## orthorhombic Zr$_2$CuP (zirconium copper phosphide) [Amm2, no. 38], neutral vacancy on the Zr sublattice ($\mathrm{V_{Zr}}$) (next to 4 Cu and 3 P), 28-atom supercell, elemental reference states
MACE-MPA-0 (machine-learned potential) results
formation energy E$_f$: 2.75 eV

## PbSnSe$_2$ (lead tin selenide), neutral Pb-on-Se antisite defect ($\mathrm{Pb_{Se}}$) (next to 3 Pb) in a sheet, 36-atom supercell, elemental reference states
LDA results
remark: doubtful
formation energy E$_f$: 1.05 eV

## monoclinic Mg$_2$Pb$_5$S$_5$Se$_2$ [Cm, no. 8], neutral Se-on-Pb antisite defect ($\mathrm{Se_{Pb}}$) (site 5 of 5), 42-atom supercell, elemental reference states
r²SCAN+rVV10 results
remark: doubtful: it includes the strain energy of another functional's geometry
formation energy E$_f$: 2.55 eV

## La10In3Sb3 [P-62m], neutral In interstitial, 32-atom cell, from the pure elements
r²SCAN results
formation energy E$_f$: -1.05 eV

## Hf2SnS6, neutral S vacancy in a sheet, 36-atom cell, from the pure elements
HSE06 results
formation energy E$_f$: 1.65 eV

## rhombohedral NbBSe [R-3m, no. 166], neutral vacancy on the B sublattice ($\mathrm{V_{B}}$), 24-atom supercell, elemental reference states
r²SCAN+D3(BJ) results
formation energy E$_f$: 2.47 eV

## rhombohedral FrRb$_2$Ag$_3$Sb$_2$ (francium rubidium silver antimonide) [R-3m, no. 166], neutral Rb-on-Ag antisite defect ($\mathrm{Rb_{Ag}}$), 32-atom supercell, elemental reference states
PET-MAD-S 1.6 (machine-learned potential) results
formation energy E$_f$: 0.61 eV

## YHfCoAs2 [P63mc], neutral As-on-Hf antisite, 30-atom cell, from the pure elements
HSE06 results
remark: doubtful: it includes the strain energy of another functional's geometry
formation energy E$_f$: 3.10 eV